{"compound": "wurtzite GaN", "system": "V_Ga-As_N complex, charge -2, spin 1/2, about Cs symmetry, nucleus: Ga with 3 N at 1.95 to 1.97 Å and 1 As at 2.36 Å, 2.36 Å from the atom with the most spin, mean of 2 alike", "method": "DD-PBE0 on HSE06 geometries", "⁶⁹Ga quadrupolar coupling constant CQ [MHz]": 12.6, "atomic spin population (Voronoi partitioning) [electrons]": 0.051}